Computed values

1. monoclinic Sr2CN2Cl2(010) slab in C2/m, #12, 8.5 Å thick film: revPBE+D3(BJ) (remark: doubtful: it includes the strain energy of another functional's geometry) surface energy 0.6 J/m²